Simulation summary

With HSE, we obtain for NaGa3O2F6 (#164) a theoretical band-gap energy of 6.3 eV.
Calculations on CuMnSb2Se5 (Cmc21) with r²SCAN+rVV10 yield a size of the spin moment per manganese atom with spin-orbit interaction included of 4.01 μB and a total spin moment M_spin with spin–orbit coupling (SOC) of 4.03 μB per formula unit.
Calculations on C28H18Cl6Cu2N2O16 (#2) with r²SCAN+rVV10 yield an E above hull of 271 meV/atom, a cohesive energy (E_coh) of 5.03 eV per atom and a density ρ of 2.09 g/cm^3.
Calculations on SrLaAlO4 (#107) with r²SCAN yield an average Bader charge of Sr of 1.57 e, an average Bader charge of La of 2.10 e, an average Bader charge of Al of 2.58 e and an average Bader charge of O of -1.56 e.
With r²SCAN, we obtain for CaIr6Al12 (R-3m) a shear elastic modulus of 54.2 GPa, a Young's modulus E of 142 GPa, a Poisson's ratio ν of 0.31, a density ρ of 7.88 g/cm^3, a bulk modulus B of 127 GPa and an elastic anisotropy (universal index) of 0.56.
Calculations on LaMn5Ge3 (#63) with r²SCAN yield a largest spin magnetic moment in an atom-centered sphere of 3.63 μB and an energy of the lowest competing magnetic order relative to the lowest altermagnetic order of -4.7 meV per magnetic atom.
With r²SCAN, we obtain for Li2Y2US6 (C2/m) a theoretical band-gap energy of 0.9 eV.
Calculations on RaCo2(AsO4)2 (#148) with r²SCAN+U yield a spin splitting between the valence band edges of 0.27 eV and an onset of opposite-spin states above the bottom of the conduction band of 0.19 eV.